* NaSn2P3O12 (R-3c), antisite Na on the Sn sublattice: r2SCAN with HSE06 band edges (remark: further charges may be stable) transition level above valence band (-2/-3) 3.33 eV, transition level below conduction band (-2/-3) 2.03 eV
* SnGe3O8 (Immm), O self-interstitial: HSE transition level above valence band (+1/0) 0.81 eV, transition level below conduction band (+1/0) 2.49 eV
* cubic Y2O3 (Ia-3), oxygen divacancy: r²SCAN transition level above valence band (+4/+3) 1.69 eV, transition level above valence band (+3/+2) 2.02 eV, transition level above valence band (+2/+1) 2.85 eV, transition level above valence band (+1/0) 3.87 eV, transition level above valence band (0/-1) 4.38 eV
* InAl3N4 (indium aluminum nitride) (Cm), Si on the Al site, site 2a: 0.5 0 0.5: HSE transition level above valence band (+1/0) 3.46 eV, transition level below conduction band (+1/0) 0.04 eV
* θ-Al2O3 (C2/m), vacancy of Al next to a vacancy of O: PBE0 transition level above valence band (+2/+1) 0.46 eV, transition level above valence band (+1/0) 1.22 eV, transition level above valence band (0/-1) 1.97 eV, transition level above valence band (-1/-2) 5.69 eV, transition level above valence band (-2/-3) 5.99 eV
* BaLa2In2O7 (barium lanthanum indium oxide) (P42/mnm), O-site vacancy, crystallographic position 8j, x/a = 0.31, y/b = 0.31, z/c = 0.29: r2SCAN with HSE06 band edges (remark: further charges may be stable) transition level above valence band (+2/+1) 2.79 eV, transition level below conduction band (+2/+1) 1.29 eV, transition level above valence band (+1/0) 3.30 eV, transition level below conduction band (+1/0) 0.78 eV
* MgZn2O3 (magnesium zinc oxide) (Imm2), Zn-site vacancy: r2SCAN with HSE06 band edges transition level above valence band (-1/-2) 2.21 eV, transition level below conduction band (-1/-2) 1.00 eV
* O3-RhNaO2, Cl on the O site: HSE transition level above valence band (+1/0) 2.07 eV, transition level below conduction band (+1/0) 1.15 eV
* HfZrO4 (hafnium zirconium oxide) (Pc), complex of Si on the Hf site and Al on the Hf site, chemically ordered alloy: HSE (remark: the host may rearrange around Al_Hf–Si_Hf(+1); the host may rearrange around Al_Hf–Si_Hf(+2)) transition level above valence band (+2/+1) 0.66 eV, transition level below conduction band (+2/+1) 4.92 eV
* ZnAs2O4 (P21/c), interstitial As: r2SCAN+rVV10 with HSE06 band edges transition level above valence band (+3/+1) 1.44 eV, transition level below conduction band (+3/+1) 3.41 eV, transition level above valence band (+1/0) 2.51 eV, transition level below conduction band (+1/0) 2.33 eV, transition level above valence band (0/-1) 2.76 eV, transition level below conduction band (0/-1) 2.08 eV
* Cd3ZnS4 (P-43m), Cd vacancy: r2SCAN with HSE06 band edges (remark: further charges may be stable) transition level above valence band (+2/0) 0.68 eV, transition level below conduction band (+2/0) 1.66 eV, transition level above valence band (-1/-2) 1.23 eV, transition level below conduction band (-1/-2) 1.10 eV
* Cd4ZnS5 (R3m), N on S's site, site 3a at 0 0 0.65: r2SCAN with HSE06 band edges transition level above valence band (0/-1) 0.73 eV, transition level below conduction band (0/-1) 1.47 eV
* antifluorite Mg2C, Li at an interstitial site: r2SCAN with HSE06 band edges transition level above valence band (+1/0) 1.38 eV, transition level below conduction band (+1/0) 0.02 eV
* MoTe2 (molybdenum telluride) (P-6m2), I on the Te site, 2h (1/3, 2/3, z) site with z = 0.08: r2SCAN+rVV10 with HSE06 band edges transition level above valence band (+1/0) 1.05 eV, transition level below conduction band (+1/0) 0.23 eV, transition level above valence band (0/-1) 1.24 eV, transition level below conduction band (0/-1) 0.04 eV
* NaDySe2 (sodium dysprosium selenide) (R-3m), antisite Dy on the Na sublattice: HSE (remark: further charges may be stable; 4f levels left out) transition level above valence band (+2/+1) 2.46 eV, transition level below conduction band (+2/+1) 0.16 eV, transition level above valence band (+1/0) 2.58 eV, transition level below conduction band (+1/0) 0.04 eV
* Li5TaO5 (C2/m), Li on Ta's site: HSE transition level above valence band (-3/-4) 2.81 eV, transition level below conduction band (-3/-4) 2.55 eV
* Mg2HgTe3 (Cc), Dy on Hg's site: r2SCAN+rVV10 with HSE06 band edges (remark: 4f levels left out) transition level above valence band (+1/-1) 1.64 eV, transition level below conduction band (+1/-1) 0.44 eV
* YSc3Se6 (yttrium scandium selenide) (P21/m), N on the Se site, site multiplicity 2, Wyckoff letter e, coordinates 0.45 0.25 0.11: HSE transition level above valence band (0/-1) 0.03 eV, transition level below conduction band (0/-1) 1.14 eV
* In2MoO6 (indium molybdenum oxide) (P42/mnm), O-site vacancy, Wyckoff 4f, x = 0.28, y = 0.28, z = 0: r2SCAN with HSE06 band edges (remark: further charges may be stable) transition level above valence band (+2/+1) 2.00 eV, transition level below conduction band (+2/+1) 0.31 eV
* Zn3TeS2 (Cc), Li on the Zn site, site 4a: 0.04 0.24 0.5: DD-RSH-CAM (remark: further charges may be stable) transition level above valence band (0/-1) 0.50 eV, transition level below conduction band (0/-1) 2.58 eV
* PtSr8Si2O14 (C2), Al on the Si site: r2SCAN with HSE06 band edges (remark: further charges may be stable) transition level above valence band (0/-1) 0.98 eV, transition level below conduction band (0/-1) 3.05 eV
* InCdSbTe (R3m), Pr on the Cd site: r2SCAN+rVV10 with HSE06 band edges (remark: 4f levels left out) transition level above valence band (+1/0) 0.81 eV, transition level below conduction band (+1/0) 0.00 eV
* KLaTe2 (potassium lanthanum telluride) (R-3m), F on the Te site: HSE transition level above valence band (+1/0) 2.14 eV, transition level below conduction band (+1/0) 0.06 eV
* Ba3ZnON2 (P4/mmm), C on N's site: DD-RSH-CAM transition level above valence band (+1/0) 0.87 eV, transition level below conduction band (+1/0) 0.90 eV, transition level above valence band (0/-1) 1.23 eV, transition level below conduction band (0/-1) 0.54 eV